Computed values

Calculations on the V-Fe compound V3Fe4 in R-3, rhombohedral with DFT (r2SCAN) yield a formation energy of -0.1 eV per atom.

With DFT (r2SCAN), we obtain for the Mg-Rh-Pt-Sn compound Mg4RhPtSn2 in P-6m2, hexagonal a formation energy of -0.6 eV per atom.

With DFT (r2SCAN), we obtain for Ti4Nb2In3C3 (titanium niobium indium carbide) in C2/c, monoclinic a formation energy of -0.7 eV per atom.

With DFT (r2SCAN), we obtain for Sr2Pd8P (strontium palladium phosphide) in Amm2, orthorhombic a formation energy of -0.6 eV per atom.

With DFT (r2SCAN), we obtain for NbRu6Al5 in Immm a formation energy of -0.7 eV per atom.

With r2SCAN+U, we obtain for FePuF6 (iron plutonium fluoride) in P-1, triclinic a formation energy of -3.3 eV per atom.

With r2SCAN+rVV10, we obtain for KCuBr2 in Cmcm a formation energy of -1.1 eV per atom.

Calculations on Cs4BeSb2 (cesium beryllium antimonide) in R-3m, rhombohedral with r2SCAN+rVV10 yield a formation energy of -0.5 eV per atom.

With r2SCAN+rVV10, we obtain for Na2U3Se8 (sodium uranium selenide) in C2/m, monoclinic a formation energy of -1.3 eV per atom.

With DFT (r2SCAN), we obtain for the Au-In-Sn compound Au4In3Sn in Pmm2, orthorhombic a formation energy of -0.2 eV per atom.

Calculations on elpasolite GaKCs2F6 with DFT (r2SCAN) yield a formation energy of -3.1 eV per atom.

Calculations on Ce7IrBr12 (cerium iridium bromide) in R-3, rhombohedral with r2SCAN+U yield a formation energy of -2.0 eV per atom.

Calculations on Al2MgTeS6 in C2/c, monoclinic with DFT (r2SCAN) yield a formation energy of -0.9 eV per atom.

Calculations on RbTi2Br6 (rubidium titanium bromide) in C2/m, monoclinic with r2SCAN+U+rVV10 yield a formation energy of -1.6 eV per atom.

Calculations on the Ta-In compound Ta5In in Cmmm, orthorhombic with DFT (r2SCAN) yield a formation energy of 0.0 eV per atom.

With r2SCAN+rVV10, we obtain for C7H9ClN4O4S in P-1, triclinic a formation energy of -0.1 eV per atom.